- amorphous In-Ga-Zn oxide (In:Ga:Zn = 10:1:1), In atom (bonded to 5 O; 3.58 Å from the defect) at interstitial H (charge -1; as a hydroxyl; nearest metals In at 2.6 Å, Ga at 2.6 Å, Ga at 2.8 Å, In at 2.8 Å and In at 3.1 Å): LAK on r2SCAN geometries (remark: such values missed their lab check, which had only other elements; a learned potential made the glass; it may ionize in a larger cell; metals trap two of the electrons, and in HSE06 such forms are almost never as stable as charge +1; includes a lasting rearrangement of the glass) quadrupole coupling C_Q of ¹¹⁵In 223 MHz
- free pair of neutral sulfur and osmium atoms, head-on approach along the lowest potential curve found, at the stated c.m. energy: scalar-relativistic ωB97M-V (remark: not checked against measurements) distance of closest approach (at 300 eV) 0.820 Å, distance of closest approach (at 1000 eV) 0.586 Å, distance of closest approach (at 3000 eV) 0.4139 Å